Formula  Symmetry  Case  Theory  Remark  Result
K<sub>2</sub>TeI<sub>4</sub>  I4/mmm, No. 139  V<sub>K</sub><sup>×</sup>, 28-atom cell  r2SCAN meta-GGA  -  calculated maximum gap around the Fermi energy 1.742 eV; calculated HOMO-LUMO energy gap ΔE<sub>HL</sub> 0.000 eV
(101)-oriented Sn<sub>3</sub>Sc<sub>4</sub>Y<sub>2</sub>O<sub>2</sub> surface  I4/mmm, No. 139  8.5 Å film  HISS  doubtful: it includes the strain energy of another functional's geometry  surface energy σ 1.16 J/m²
CsCl-type RuSi  Pm-3m  Zn substituting for Ru, 1 in 16  DFT (PBEsol)  -  ΔE<sub>sub</sub> 3.20 eV
Ni<sub>3</sub>PtSi<sub>4</sub>  P2<sub>1</sub>/m, No. 11  -  vdW-DF-cx  -  calculated band gap 0.00 eV
Ni<sub>6</sub>PdFe  P-6m2, No. 187  Pt<sub>Ni</sub> (site 1 of 2), 1 in 18  SevenNet-l3i5 (machine-learned potential)  -  ΔE<sub>sub</sub> -0.19 eV
Sc2O2ClBr  Pmm2  sheet, 2 layers  r2SCAN+D3(BJ)-ATM  doubtful  electron affinity χ 4.07 eV
(110)-oriented Mn<sub>2</sub>TaHf surface  P4/mmm, No. 123  6.5 Å film  BEEF-vdW  doubtful: it includes the strain energy of another functional's geometry  surface energy σ 2.59 J/m²
Pd<sub>4</sub>Hf<sub>3</sub>Mg  P4/mmm, No. 123  N<sub>i</sub><sup>×</sup>, 32-atom cell, from the pure elements  MACE-MPA-0 (machine-learned potential)  -  defect formation enthalpy ΔH<sub>f</sub> -1.66 eV
(010)-oriented CsCl<sub>2</sub> surface  C2/m, No. 12  4.7 Å film  HSE06 hybrid DFT  -  calculated band gap 3.51 eV
Cu<sub>3</sub>Ba<sub>2</sub>O<sub>5</sub>  Cmmm, No. 65  -  r2SCAN meta-GGA  -  volume 15.0 Å3/atom
(110)-oriented W<sub>3</sub>Nb<sub>2</sub>Ta surface  P4/mmm, No. 123  4.5 Å film  optPBE-vdW  -  electronic density of states near the Fermi level (within about 0.2 eV) 1.291 states/eV per atom
PbTiO3  C2/c  S substituting for O (site 2 of 3), 1 in 24  DFT (PBEsol)  -  unit cell dimension a 11.23 angstrom; cell length b 10.39 angstrom; unit-cell parameter c 6.058 angstrom; average distance from the impurity site to its closest neighbour 2.268 angstrom; relative variation of the volume per atom 0.184 %
(110)-oriented Pt<sub>4</sub>Fe surface  I4/m, No. 87  8.7 Å film  HISS  doubtful: the cells may be in different spin or electronic states, so their differences needn't come from the stated change  electronic density of states near the Fermi level (within about 0.2 eV) 0.455 states/eV per atom; degree of spin polarisation around E<sub>F</sub> -40.92 %; largest local magnetic moment (spin contribution) 3.619 μB
elemental selenium  C2/c, No. 15  -  TASK  -  electron band mass 0.22 m_0
Pd<sub>4</sub>MnTi<sub>3</sub>  P4/mmm, No. 123  V<sub>Ti</sub><sup>×</sup> (8-fold site), 32-atom cell  DFT (PBEsol)  -  electronic density of states near the Fermi level (within about 0.4 eV) 0.694 states/eV per atom
magnesium wolframate  C2/c, No. 15  2D form, 1 layer  vdW-DF-cx  -  IP 8.26 eV